compound	symmetry	case	theory	remark	average distance between the defect C atom and 4 neighboring C atoms [angstrom]
4H-SiC	P63mc	C on Si's site next to vanadium (V, which isn't a vacancy) on Si's site, 4H polytype, charge +1, Cs symmetry	PBEsol at r2SCAN's lattice	the defect has a further local mode, which wasn't calculated	1.649